| crystal | case | method | remark | result |
|---|---|---|---|---|
| amorphous multicomponent oxide with In, Ga and Zn cations in a mole ratio of 2:2:1 | In atom (bonded to 5 O at 2.12 to 2.18 Å), defect-free quenched configuration #1 | r2SCAN with semicore states | such values missed their lab check, which had only other elements; a learned potential made the glass | ¹¹⁵In quadrupolar coupling constant C_Q 334 MHz |
| InGaZnO4 in a low-density amorphous state at 5.53 g/cm³ | In atom (with a share of the trapped electrons; neighbours O at 2.13, 2.15, 2.19 and 2.35 Å; nearest metal In at 3.10 Å; 1.92 Å from the defect) at an O vacancy (charge 0; the missing O was bonded to 2 In and 2 Zn; nearest metals In at 1.6 Å, In at 1.9 Å, Zn at 2.4 Å, Zn at 3.1 Å and Ga at 3.6 Å) | HSE06 on r2SCAN geometries | such values missed their lab check, which had only other elements; a learned potential made the glass | ¹¹⁵In quadrupolar coupling constant C_Q -101 MHz; EFG asymmetry parameter η 0.62 |